First-principles data

compound, space group, system, method, remark, result
InAl4AsSb3P, Cm, -, r2SCAN, -, average electron effective mass 0.40 m_e
MgHfBi, "I4/mmm, No. 139", "substitutional Cd impurity at the Mg site, 25% Cd-doped", optB88-vdW, -, mean density of states in a window of roughly ±0.4 eV centred on EF 0.440 states/eV per atom
RuAsSe (001), "P21/c, No. 14", 14.1 Å thin film, HSE06, doubtful: it includes the strain energy of another functional's geometry, surface energy 1.10 J/m²
IrCoCuSi, "F-43m, No. 216", -, HSE06, -, mean density of states in a window of roughly ±0.4 eV centred on EF 0.273 states/eV per atom
Au7Ag6, R-3m, "(10-11) surface, 13.9 Å film", vdW-DF-C09, "doubtful: the k-mesh, or the interpolation on it, may be too coarse", mean density of states in a window of roughly ±0.2 eV centred on EF 0.262 states/eV per atom
Zr2Nb, -, "thin (100)-oriented layer, ca. 8 Å thick, outermost niobium exchanged for vanadium", r2SCAN, -, mean density of states in a window of roughly ±0.2 eV centred on EF 1.391 states/eV per atom
LaNi2SnP, "P4/nmm, No. 129", -, MS-B86bl, -, mean density of states in a window of roughly ±0.2 eV centred on EF 0.607 states/eV per atom
Zr2FeSi2, "P4/mbm, No. 127", -, r2SCAN+rVV10, -, formation enthalpy -0.68 eV/atom
Mg3Ga, "Pmmn, No. 59", -, HLE17, doubtful, mean density of states in a window of roughly ±0.4 eV centred on EF 0.399 states/eV per atom
MgTiO3 (100), "P-1, No. 2", 5.0 Å thin film, PBEsol, -, surface energy 0.74 J/m²
CaMgSn2P4O16, "C2/m, No. 12", -, r2SCAN, -, formation enthalpy -2.52 eV/atom
SrBiAs, "Cmcm, No. 63", -, MACE-MPA-0 (machine-learned potential), -, formation enthalpy -0.68 eV/atom